First-principles data

Within r²SCAN shifted to the HSE06 gap, CeEr3S6 in P21/m is found to have a refractive index in the long-wavelength limit of 2.39, an optical dielectric constant of 5.73, an index of refraction at 589 nm of 2.47, an optical birefringence (λ → ∞) of 0.035, a birefringence value (Δn) at λ = 589 nm of 0.089 and a photon energy at which the direct absorption coefficient reaches 1 μm⁻¹ of 1.82 eV.

Within r²SCAN + spin-orbit coupling, MgV2O6 in C2/m is found to have a VB spin splitting of 0.00 meV, a spin-splitting coefficient α_VB of 0.00 eV Å, a CB spin splitting of 0.00 meV and a SOC-induced spin-splitting parameter α (conduction band) of 0.00 eV Å.

Sr4GeSb in C2/c was studied in r2SCAN, where its shortest Sr–Ge bond length equals 3.23 Å and its shortest Sr–Sb bond length equals 3.41 Å.

Sr2CoMoO6 in C2/m was studied in HSE06, where its largest unsigned sphere-projected magnetic moment among cobalt sites equals 2.63 μ_B.

InSnF3 in P21/m was studied in r²SCAN+rVV10 shifted to the HSE06 gap, where its index of refraction for 589 nm light polarized perpendicular to the bc-plane equals 2.10, its c-axis refractive index at 589 nm equals 2.20 and its RI at 589 nm (along b) equals 2.81.

Hf2AgAu in Pmma was studied in r2SCAN, where its real permittivity ε′ at 633 nm equals 7.4 and its imaginary part of the relative permittivity at 633 nm equals 20.

K3UGe2O8 in P-3m1 was studied in r²SCAN+U shifted to the HSE06 gap, where its refractive index in the long-wavelength limit equals 1.79, its optical dielectric constant equals 3.19, its index of refraction at 589 nm equals 1.82, its optical birefringence (λ → ∞) equals 0.047, its birefringence value (Δn) at λ = 589 nm equals 0.051 and its Abbe coefficient equals 28.

Rb2CaCu2Cl6 in C2/m was studied in r²SCAN+rVV10 shifted to the HSE06 gap, where its photon energy at which the direct absorption coefficient reaches 1 μm⁻¹ equals 4.42 eV, its computed absorption threshold measured from the band-gap energy equals 0.23 eV, its photon energy at which the direct absorption coefficient reaches 10 μm⁻¹ equals 4.96 eV, its linear absorption coefficient (direct transitions, 589 nm) equals 0.00 per μm and its limiting efficiency of a 0.5-micrometre-thick solar cell based on the direct absorption spectrum equals 0.0 %.

Within r2SCAN, La4Ag2AuGa in R-3m is found to have a D(E_F) with spin-orbit interaction of 0.77 per eV per atom.

Within r2SCAN, V3FeRh4 in Pmc21 is found to have an electronic density of states at the Fermi level N(E_F) of 0.48 per eV per atom.

Within r2SCAN, Sc3NiGe3 in C2/m is found to have an imaginary part of the interband dielectric function at 3 eV of 14 and an imaginary part of the interband dielectric function at 5 eV of 11.

TmPdZn in P-62m was studied in r2SCAN, where its E_f equals -0.8 eV atom⁻¹.

TaPd4Au4 in I4/mmm was studied in r2SCAN, where its R(450 nm) equals 58 %, its R(550 nm) equals 61 %, its R(633 nm) equals 63 % and its R(650 nm) equals 62 %.

Within r2SCAN, Sn-119 Mossbauer data on SrGa2SnO6 in R-3 is found to have a Sn isomer shift δ (vs. CaSnO3 or SnO2) of 0.22 mm/s, an electric quadrupole splitting at the tin nucleus of -0.61 mm/s, a V_zz at the Sn nucleus of 7.35 ×10²¹ V/m² and an EFG asymmetry parameter η at the Sn site of 0.00.

AuICl2 in Pnma was studied in r²SCAN+rVV10, where its E_hull equals 32 meV/atom, its atomization energy per atom equals 2.30 eV atom⁻¹, its density ρ equals 5.50 g/cm^3 and its ΔH_f (incl. SOC) equals -0.332 eV atom⁻¹.

Within r2SCAN, MnIr4Al3 in I4/mmm is found to have an average QTAIM charge of Mn of 0.97 e, an average QTAIM charge of Ir of -1.94 e and an average QTAIM charge of Al of 2.26 e.

SrSb2 in Pnma was studied in r²SCAN+rVV10, where its CIELAB lightness L* equals 74, its a* equals 2, its CIE b* equals -7 and its chroma in the CIE L*a*b* colour space equals 7.

Sc3RuAu2 in P4/mmm was studied in r2SCAN, where its D(E_F) with spin-orbit interaction equals 0.49 per eV per atom.

Ba2Sr2Ga3 in C2/m was studied in r2SCAN, where its modulus of the strontium nuclear quadrupole coupling e²Qq/h equals 40.9 MHz and its highest nuclear quadrupole resonance frequency of strontium equals 6.82 MHz.

HfTi2Pd4As4 in Pm was studied in r2SCAN, where its Bader volume averaged over Hf sites equals 13.4 Å³, its Bader volume averaged over Ti sites equals 10.7 Å³, its Bader volume averaged over Pd sites equals 17.9 Å³ and its Bader volume averaged over As sites equals 20.4 Å³.

Rb2HgO2 in I4/mmm was studied in r²SCAN shifted to the HSE06 gap, where its ordinary index n_o at 589 nm (E ⊥ c) equals 1.70 and its c-axis refractive index at 589 nm equals 2.08.

Within r2SCAN, Ba2NiRhIn6 in R-3m is found to have a V_zz at the Ba nucleus of -4.80 ×10²¹ V/m², an EFG asymmetry parameter η at the Ba site of 0.00, a modulus of the barium nuclear quadrupole coupling e²Qq/h of 27.4 MHz, a highest nuclear quadrupole resonance frequency of barium of 13.7 MHz, a V_zz at the Ni nucleus of 0.57 ×10²¹ V/m² and an EFG asymmetry parameter η at the Ni site of 0.00.

Cs3Au2Br11 in P21/c was studied in r²SCAN+rVV10, where its Bader volume averaged over Cs sites equals 37.5 Å³, its Bader volume averaged over Au sites equals 21.8 Å³ and its Bader volume averaged over Br sites equals 35.8 Å³.

sinnerite (Cu6As4S9) was studied in r2SCAN, where its occupied S 3p band centre relative to the VBM equals -4.59 eV.

Within r2SCAN, BaAgAu2Zn in I-4m2 is found to have a real permittivity ε′ at 633 nm of -10 and an imaginary part of the relative permittivity at 633 nm of 13.

La2MgMoO6 in P21/c was studied in r²SCAN+U, where its electron occupation of the 5d subshell per lanthanum atom equals 1.2, its occupied La 5d band centre relative to the VBM equals -3.99 eV, its electron occupation of the 4f subshell per lanthanum atom equals 0.2, its occupied La 4f band centre relative to the VBM equals -3.02 eV, its electron occupation of the 4d subshell per molybdenum atom equals 3.7 and its occupied Mo 4d band centre relative to the VBM equals -3.81 eV.

Within r²SCAN+rVV10, RbBaNbS4 in P21/m is found to have a shortest Nb–S bond length of 2.27 Å, a shortest Ba–S bond length of 3.16 Å and a shortest Rb–S bond length of 3.38 Å.

Within r2SCAN, YPd7Au4 in P-1 is found to have a V/N of 17 Å³ per atom.

Ca3Zn2In in Cmmm was studied in r2SCAN, where its B_0 equals 37 GPa.

Y3Mg3Ir2Ga in P-62m was studied in r2SCAN, where its Fermi-level DOS projected onto Y 4d orbitals (per eV per Y atom) equals 0.64, its Fermi-level DOS projected onto Ir 5d orbitals (per eV per Ir atom) equals 0.25, its Fermi-level DOS projected onto Ga 4s orbitals (per eV per Ga atom) equals 0.014 and its Fermi-level DOS projected onto Ga 4p orbitals (per eV per Ga atom) equals 0.83.

LaAcRh4 in F-43m was studied in r2SCAN, where its Bader volume averaged over La sites equals 19.6 Å³, its Bader volume averaged over Ac sites equals 21.5 Å³ and its Bader volume averaged over Rh sites equals 18.5 Å³.

Within r2SCAN, NbIr4Zn3 in P4/mmm is found to have a B_0 of 246 GPa.